The dilute limit of Ir doping in MoTi₅N₆ (C2/m) was studied in r2SCAN, where its solution energy of Ir equals 3.63 eV, its solution energy of Ir at the solubility limit equals 4.31 eV and its misfit volume of Ir equals 2.8 Å³.
Within r2SCAN, a dilute Ir solute in Zr2Co3Ga (P63/mmc) is found to have a solution energy of Ir of -1.28 eV, a solution energy of Ir at the solubility limit of 0.18 eV and a misfit volume of Ir of 4.7 Å³.
The dilute limit of Ir doping in C54 TiSi₂ was studied in r2SCAN, where its solution energy of Ir equals -0.88 eV, its solution energy of Ir at the solubility limit equals 0.90 eV, its misfit volume of Ir equals -4.7 Å³ and its solute–vacancy binding energy of iridium equals 0.76 eV.